Computed values

When Rb₂Sc₂NpS₆ (C2/m, monoclinic) is calculated with r2SCAN+rVV10 shifted to the HSE06 gap, the refractive index at long wavelengths is 2.16, the electronic permittivity is 4.66, the refractive index at 589 nm is 2.26, the birefringence at long wavelengths is 0.179, the birefringence at 589 nm is 0.224 and the Abbe number is 15.

Measurements on KNH2SO3 (Pbcm) find a refractive index of 1.487 (at 589 nm, least principal value). When KNH2SO3 (Pbcm) is calculated with r2SCAN shifted to the HSE06 gap, the refractive index at long wavelengths is 1.54, the electronic permittivity is 2.36, the refractive index at 589 nm is 1.55, the birefringence at long wavelengths is 0.038, the birefringence at 589 nm is 0.039 and the Abbe number is 81.

We ran r2SCAN shifted to the HSE06 gap on Dy₂CuGe₄O₁₂ (P-1, triclinic) and found that its refractive index at long wavelengths is 1.74, its electronic permittivity is 3.03, its refractive index at 589 nm is 1.76, its birefringence at long wavelengths is 0.065, its birefringence at 589 nm is 0.070 and its Abbe number is 56.

When C₁₂H₆N₄O₂Zn (Pc, monoclinic) is calculated with r2SCAN+rVV10 shifted to the HSE06 gap, the refractive index at long wavelengths is 1.92, the electronic permittivity is 3.70, the refractive index at 589 nm is 2.03, the birefringence at long wavelengths is 0.641, the birefringence at 589 nm is 0.795 and the Abbe number is 10.